Simulation summary

With HISS, we obtain for a Si dangling bond (back-bonded to two Ge and one O) near the HfO2/SiO2/Si0.75Ge0.25(001) interface with Si0.75Ge0.25 strained to Si (0.4 Å into the Si0.75Ge0.25 from interface 4, the lower (001) face of Si0.75Ge0.25 against SiO2, total charge 0, reaction: among the atoms of Si• + H2S, a step that breaks Hf-S and forms Si-S and Hf-H) (remark: one path at one site in one model; not checked against measurements) an energy of the initial state relative to the neutral dangling bond alone and H2S in the gas of -0.44 eV and an energy of the final state relative to the neutral dangling bond alone and H2S in the gas of 0.11 eV.